rev-vdW-DF2//r²SCAN+rVV10 predicts that the reaction O-SiH2(NEt2)* + NH3 → O-SiH(NH2)(NEt2)* + H2 (co-reactant's ligand exchange; following O-H* + SiH2(NEt2)2 → O-SiH2(NEt2)* + HNEt2; the grafted Si is bonded to one O of the surface) on α-cristobalite SiO2(101) with 4.9 single silanols per nm² (1.63 nm² cell) (remark: r2SCAN+rVV10 missed its lab check on barriers; a higher saddle may lie on the way) has a forward barrier from the adsorbed state of 1.35 eV, a ΔE‡ relative to separated reactants of 0.69 eV and a reverse barrier from the adsorbed products of 1.40 eV.